amorphous HfO2 with 6.7 OH per nm², surface Hf atom (bonded to 6 O, and to Cl of the adsorbate; 3.1 Å below the adsorbate-free surface's top heavy atom) beside the adsorbed product of the step O-H* + O-HfCl3* → (O)2HfCl2* + HCl (earlier: HfCl4 binds at O-H and loses Cl as HCl), coverage 0.84 per nm² by PBEsol ΔSCF on r²SCAN+rVV10 geometries (remark: its lab check passed, but had no case like this; one small patch, and a learned potential made the glass; its calibration, in a metal, may not carry over; the product may have lower forms; less sure for a transition metal in a compound) → Hf 4f7/2 core-level binding energy (CLBE, from the surface's pre-adsorption vacuum level, aligned to one measured peak) 20.57 eV